Computed values

Compound  Symmetry  System  Method  Remark  Result
baddeleyite-type hafnium oxide  -  interstitial Li atom paired with substitutional Ti on the Hf site, charge -1, spin 1, about C1 symmetry, nucleus: O with 3 Hf at 2.09 to 2.21 Å and 1 Ti at 2.16 Å, 2.16 Å from the atom with the most spin  r2SCAN on HSE06 geometries  in a test radical the isotropic part was over 25% off the all-electron value  isotropic ¹⁷O hyperfine coupling a -1.13 MHz; axial ¹⁷O hyperfine coupling b (A∥ = a + 2b) -1.67 MHz
monoclinic ZrO2  P21/c  Sc on Zr's site next to Sc on Zr's site, charge -1, spin 1/2, about C1 symmetry, nucleus: O with 3 Zr at 2.05 to 2.20 Å, 2.72 Å from the atom with the most spin  HSE06  this charge is never the stable one  isotropic ¹⁷O hyperfine coupling a -10.1 MHz; axial ¹⁷O hyperfine coupling b (A∥ = a + 2b) -8.14 MHz; quadrupole coupling eQVzz/h of ¹⁷O -1.31 MHz; field-gradient asymmetry η 0.86; net spin on the atom (in its Voronoi cell) 0.045 electrons; net s spin on the atom (in its PAW sphere) 0.002 electrons
alpha-alumina  R-3c  substitutional Cl on the O site paired with substitutional Ca on the Al site, charge +2, spin 1, about C1 symmetry, nucleus: O with 3 Al at 1.88 to 1.95 Å, 1 O at 2.13 Å and 1 Ca at 2.18 Å, 5.85 Å from the atom with the most spin  PBEsol on HSE06 geometries  -  isotropic ¹⁷O hyperfine coupling a -22.2 MHz; axial ¹⁷O hyperfine coupling b (A∥ = a + 2b) -29.8 MHz; quadrupole coupling eQVzz/h of ¹⁷O -5.19 MHz; net spin on the atom (in its Voronoi cell) 0.371 electrons